Calculated properties

sodium ad-atom on a free-standing single sheet of hexagonal BN
functional: r²SCAN+rVV10
remark: not checked against measurements
binding energy of the free neutral atom to the sheet (positive if bound): 0.14 eV

single Sn atom adsorbed on a suspended 2H-MoSe2 monolayer
functional: rev-vdW-DF2
remark: not checked against measurements
binding energy of the free neutral atom to the sheet (positive if bound): 1.12 eV

1T-ZrS2 (monolayer, free-standing), defect: K adatom
functional: hybrid DFT (HSE06)
remark: depends on the cell's size; not checked against measurements
binding energy of the free neutral atom to the sheet (positive if bound): 2.66 eV

adsorbed tungsten atom on freestanding single-layer WS2 (2H phase) under a biaxial tensile strain of 2%
functional: r²SCAN+rVV10
remark: the same atoms are lower as another defect; not checked against measurements
binding energy of the free neutral atom to the sheet (positive if bound): 2.33 eV